[DFT (PBEsol)] InGa2AlAs2P2 (Pm), 2 + 2 superlattice: average distance between As and its 4 nearest neighbours = 2.479 Å, average distance between P and its 4 nearest neighbours = 2.430 Å